monoclinic Mg$_4$(BH$_4$)(BO$_3$)$_2$F (P2$_1$/c) by r2SCAN+rVV10 → energy of formation -2.07 eV per atom
hexagonal AgF$_3$ (P6$_1$22) by DFT (r2SCAN) (remark: the crystal is unstable) → energy to give off F2 0.88 eV per molecule
cubic MgSn$_3$Te$_4$ (Pm$\bar{3}$m) by r2SCAN+rVV10 → energy of formation -0.43 eV per atom
monoclinic ZrO(NO$_3$)$_2$ (Pc) by r2SCAN+rVV10 → volume 14.1 Å³ per atom